DFT results

Q: What does ωB97X-D3(BJ) give for gaseous In(OAc) (name: (acetato)indium)?
A: The zero-point vibrational energy is 1.381 eV, the min. harmonic vib. freq. is 45 cm-1 and the max. harmonic vib. freq. is 3190 cm-1.